## Si2Ti (space group Fddd, No. 70), freestanding (111) thin film (t = 1.98 nm), [10-1] transport at 300 K, thickness of 32 atomic layers, both outermost layers Si, each 0.28 Å from the subsurface Si layer as cut, lattice parameters ordered a < b < c
PBEsol on rescaled r²SCAN geometries results
remark: not checked against measurements; partly reconstructed from the ideal cut
width-normalized ballistic conductance at ΔE_F = -0.2 eV: 11.9 G₀/nm
width-normalized ballistic conductance at ΔE_F = -0.1 eV: 12.0 G₀/nm
width-normalized ballistic conductance at ΔE_F = +0.1 eV: 9.33 G₀/nm
width-normalized ballistic conductance at ΔE_F = +0.2 eV: 8.80 G₀/nm

## MoSi2 (space group I4/mmm), free-standing 3.13 nm thick (001) film, 24 atomic layers, both faces Si-terminated and cut 1.29 Å above the next Mo layer, 300 K, current along [110]
r2SCAN results
remark: not checked against measurements
ballistic electrical conductance per unit transverse length: 6.95 G₀/nm
G_ballistic/A: 0.172 ×10¹⁵ S/m²
ballistic conductance per unit area relative to bulk: 1.53
conductivity relative to bulk at the same constant relaxation time: 1.38

## AlRu (space group Pm-3m, No. 221), freestanding (111) thin film (t = 1.12 nm), 13-atomic-layer slab, Al termination on both surfaces, ordered N overlayer adsorbed on the upper one at a coverage of 6.5 atoms/nm², 300 K, current ∥ [10-1]
RPBE on rescaled r²SCAN geometries results
remark: not checked against measurements
width-normalized ballistic conductance at ΔE_F = -0.2 eV: 10.7 G₀/nm
width-normalized ballistic conductance at ΔE_F = -0.1 eV: 9.29 G₀/nm
width-normalized ballistic conductance at ΔE_F = +0.1 eV: 7.54 G₀/nm
width-normalized ballistic conductance at ΔE_F = +0.2 eV: 6.06 G₀/nm

## AlCo (space group Pm-3m, No. 221), freestanding (111) thin film (t = 3.02 nm), 37-atomic-layer slab, Al termination on both surfaces, 300 K, current ∥ [1-21]
RPBE on rescaled PBEsol geometries results
remark: not checked against measurements
ballistic electrical conductance per unit transverse length: 15.8 G₀/nm
G_ballistic/A: 0.399 ×10¹⁵ S/m²
ballistic conductance per unit area relative to bulk: 0.929
conductivity relative to bulk at the same constant relaxation time: 0.703